Calculations on a freestanding sheet of TaZr3Se8 (R-3m) (1L nanosheet) with HSE06+D3(BJ) (remark: doubtful: it includes the strain energy of another functional's geometry) yield a heat of formation of -1.18 eV per atom.

With GGA-PBEsol, we obtain for Ta2LuYO8 (C2) a heat of formation of -3.34 eV per atom.

With r²SCAN, we obtain for Ga2ZnMg3Y6 (Cm) a heat of formation of -0.37 eV per atom.

Calculations on BiZrHf (I4mm) with MACE-MPA-0 (machine-learned potential) yield a heat of formation of -0.21 eV per atom.